DFT results

According to DFT-r2SCAN, S on C's site next to interstitial N in 4H-SiC in P63mc (4H polytype, charge +1, on the C site with 4 Si at 1.88 to 1.90 Å) (remark: such values missed their lab check) has a C 1s XPS binding energy shift from the pristine host (initial-state approximation, one atom 3.5 Å away from the defect center) of 0.18 eV, a C 1s XPS binding energy shift from the pristine host (initial-state approximation, one atom 4.0 Å away from the defect center) of 0.65 eV, an initial-state C 1s core-level binding-energy shift relative to the perfect crystal (single atom 4.2 Å from the defect center, lower value of the 2 inequivalent sites at that distance) of 0.17 eV and a C 1s BE(defective) − BE(pristine), initial state only, single atom, higher-valued of 2 kinds of site at 4.2 Å from the defect centre of 0.61 eV.